Calculated properties

Calculations on Cu1 Li2 Zn1(111) surface in Fm-3m, no. 225 with DFT (r2SCAN) yield a surface formation energy of 0.75 J/m^2.